monoclinic HfO2 (space group P21/c), Tc on Hf's site, charge 0, spin 3/2, about C1 symmetry, nucleus: O with 1 Tc at 1.97 Å and 2 Hf at 2.08 to 2.09 Å, 1.97 Å from the atom with the most spin by r2SCAN on HSE06 geometries => ¹⁷O nuclear quadrupole coupling e²Qq/h -3.03 MHz, atomic spin population (Voronoi partitioning) 0.080 electrons